Computed values

[DFT-LDA] FeNiB in Ima2, +2.4% uniaxial deformation along [010]: net moment = 0.78 μB per atom